Computed values

Task: estimate the PBEsol result for the (112̄0) surface of LiSn₂As₂ (R3̄m) (8.0 Å thick layer).
Answer: mean NN distance 2.664 Å, height difference between the highest and lowest nuclei in the film 6.087 Å and minimum nearest-neighbour distance 2.588 Å

Task: estimate the PBEsol result for the (010) surface of Nb₂O₅ (niobium pentoxide) (Pmmn) (19.3 Å thick layer).
Answer: mean NN distance 1.863 Å, height difference between the highest and lowest nuclei in the film 17.42 Å and minimum nearest-neighbour distance 1.788 Å

Q: What does PBEsol give for the (100) surface of Hf₂CSi (Pmn2₁) (8.0 Å thick layer)?
A: The mean NN distance is 2.259 Å, the height difference between the highest and lowest nuclei in the film is 7.357 Å and the minimum nearest-neighbour distance is 2.071 Å.

Q: What does PBEsol give for the (110) surface of rutile-type iridium oxide (6.3 Å thick layer)?
A: The mean NN distance is 1.950 Å, the height difference between the highest and lowest nuclei in the film is 5.644 Å and the minimum nearest-neighbour distance is 1.928 Å.

Task: estimate the PBEsol result for the (11-20) surface of Cu2ZrWO6 (R-3) (5.2 Å film).
Answer: mean NN distance 1.859 Å, height difference between the highest and lowest nuclei in the film 5.375 Å and minimum nearest-neighbour distance 1.796 Å

Q: What does PBEsol give for the (110) surface of L10 NiPt (P4/mmm) (5.7 Å thick layer)?
A: The mean NN distance is 2.561 Å, the height difference between the highest and lowest nuclei in the film is 3.725 Å and the minimum nearest-neighbour distance is 2.544 Å.

Task: estimate the PBE result for the (001) surface of rock-salt SnSe (Fm-3m) (15.1 Å film).
Answer: mean NN distance 2.878 Å, height difference between the highest and lowest nuclei in the film 11.96 Å and minimum nearest-neighbour distance 2.829 Å

Q: What does PBEsol give for the (100) surface of Zn5SeTe4 (Imm2) (4.2 Å film)?
A: The mean NN distance is 2.484 Å, the height difference between the highest and lowest nuclei in the film is 2.890 Å and the minimum nearest-neighbour distance is 2.366 Å.

Q: What does PBEsol give for the (112̄0) surface of GaAl₄As₄Sb (R3m) (6.1 Å thick layer)?
A: The mean NN distance is 2.464 Å, the height difference between the highest and lowest nuclei in the film is 4.934 Å and the minimum nearest-neighbour distance is 2.425 Å.

Q: What does PBEsol give for the (010) surface of Ba₃Al₂Si₂ (Immm) (5.0 Å thick layer)?
A: The mean NN distance is 2.803 Å, the height difference between the highest and lowest nuclei in the film is 4.660 Å and the minimum nearest-neighbour distance is 2.498 Å.

Task: estimate the PBEsol result for the (110) surface of FeCo2Pt3 (P4/mmm) (3.8 Å film).
Answer: mean NN distance 2.476 Å, height difference between the highest and lowest nuclei in the film 1.869 Å and minimum nearest-neighbour distance 2.385 Å

Q: What does PBEsol give for the (100) surface of LiIr3 (Imm2) (6.7 Å film)?
A: The mean NN distance is 2.541 Å, the height difference between the highest and lowest nuclei in the film is 5.839 Å and the minimum nearest-neighbour distance is 2.455 Å.

Task: estimate the PBEsol result for the (001) surface of FeB-type titanium monosilicide (Pnma) (9.9 Å thick layer).
Answer: mean NN distance 2.448 Å, height difference between the highest and lowest nuclei in the film 9.115 Å and minimum nearest-neighbour distance 2.367 Å

Task: estimate the PBE result for the (100) surface of Hf₂PbSi (Pmn2₁) (7.9 Å thick layer).
Answer: mean NN distance 2.739 Å, height difference between the highest and lowest nuclei in the film 6.649 Å and minimum nearest-neighbour distance 2.658 Å

Q: What does PBE give for the (001) surface of GaAlS₃ (C2/m) (13.8 Å thick layer)?
A: The mean NN distance is 2.298 Å, the height difference between the highest and lowest nuclei in the film is 12.60 Å and the minimum nearest-neighbour distance is 2.263 Å.

Task: estimate the PBEsol result for the (100) surface of Ni₂TlSe₂ (I4/mmm) (7.6 Å thick layer).
Answer: mean NN distance 2.514 Å, height difference between the highest and lowest nuclei in the film 6.151 Å and minimum nearest-neighbour distance 2.240 Å

Task: estimate the PBEsol result for the (112̄0) surface of MnSiSb₂ (P3m1) (6.0 Å thick layer).
Answer: mean NN distance 2.573 Å, height difference between the highest and lowest nuclei in the film 4.596 Å and minimum nearest-neighbour distance 2.340 Å

Q: What does PBEsol give for the (112̄0) surface of HfSiC₂ (R3m) (4.9 Å thick layer)?
A: The mean NN distance is 1.926 Å, the height difference between the highest and lowest nuclei in the film is 3.548 Å and the minimum nearest-neighbour distance is 1.813 Å.

Task: estimate the PBEsol result for the (010) surface of MnP-type PdSi (Pnma) (6.9 Å film).
Answer: mean NN distance 2.378 Å, height difference between the highest and lowest nuclei in the film 4.949 Å and minimum nearest-neighbour distance 2.352 Å

Q: What does PBEsol give for the (100) surface of Ga2Al3Sb5 (C2) (9.7 Å film)?
A: The mean NN distance is 2.682 Å, the height difference between the highest and lowest nuclei in the film is 8.444 Å and the minimum nearest-neighbour distance is 2.641 Å.

Task: estimate the PBE result for a (001)-oriented film of ScAu₂ (approx. thickness 13 Å, Cu instead of the outermost Au).
Answer: mean NN distance 2.795 Å, height difference Δz between the highest and lowest atoms 11.37 Å and nearest-neighbor distance between a substituted site and the rest of the film 2.689 Å

Q: What does PBEsol give for the (100) surface of RuCoSi₂ (P2₁) (9.1 Å thick layer)?
A: The mean NN distance is 2.298 Å, the height difference between the highest and lowest nuclei in the film is 7.934 Å and the minimum nearest-neighbour distance is 2.279 Å.

Q: What does PBEsol give for a (100)-oriented film of Mg₅ZnO₆ (approx. thickness 13 Å, Sn instead of the outermost Mg)?
A: The mean NN distance is 2.087 Å, the height difference Δz between the highest and lowest atoms is 12.69 Å and the nearest-neighbor distance between a substituted site and the rest of the film is 2.243 Å.

Task: estimate the LDA result for the (111) surface of Ni (Fm-3m) (17.8 Å film).
Answer: mean NN distance 2.413 Å, height difference between the highest and lowest nuclei in the film 15.77 Å and minimum nearest-neighbour distance 2.402 Å

Q: What does PBE give for the (010) surface of SiO2 (Pna21) (14.2 Å film)?
A: The mean NN distance is 1.618 Å, the height difference between the highest and lowest nuclei in the film is 13.28 Å and the minimum nearest-neighbour distance is 1.533 Å.

Task: estimate the LDA result for a (101̄0)-oriented film of CdSe (cadmium selenide) (approx. thickness 11 Å, S instead of the outermost Se).
Answer: mean NN distance 2.499 Å, height difference Δz between the highest and lowest atoms 8.607 Å and nearest-neighbor distance between a substituted site and the rest of the film 2.382 Å

Q: What does PBEsol give for the (110) surface of rock-salt aluminum nitride (10.0 Å thick layer)?
A: The mean NN distance is 1.965 Å, the height difference between the highest and lowest nuclei in the film is 8.501 Å and the minimum nearest-neighbour distance is 1.928 Å.

Task: estimate the PBEsol result for the (100) surface of GaAl₆ (C2/m) (9.4 Å thick layer).
Answer: mean NN distance 2.787 Å, height difference between the highest and lowest nuclei in the film 8.664 Å and minimum nearest-neighbour distance 2.772 Å

Task: estimate the PBEsol result for a (110)-oriented film of CoTi (approx. thickness 8 Å, Mn instead of the outermost Ti).
Answer: mean NN distance 2.410 Å, height difference Δz between the highest and lowest atoms 6.104 Å and nearest-neighbor distance between a substituted site and the rest of the film 2.517 Å

Task: estimate the LDA result for the (100) surface of In₃PAsSb (Imm2) (6.5 Å thick layer).
Answer: mean NN distance 2.598 Å, height difference between the highest and lowest nuclei in the film 5.109 Å and minimum nearest-neighbour distance 2.526 Å

Task: estimate the PBE result for the (10-10) surface of YAgPb (P-62m) (19.6 Å film).
Answer: mean NN distance 2.998 Å, height difference between the highest and lowest nuclei in the film 18.11 Å and minimum nearest-neighbour distance 2.856 Å

Task: estimate the LDA result for the (100) surface of InGa₂Sb₃ (I4̄m2) (8.7 Å thick layer).
Answer: mean NN distance 2.652 Å, height difference between the highest and lowest nuclei in the film 7.236 Å and minimum nearest-neighbour distance 2.603 Å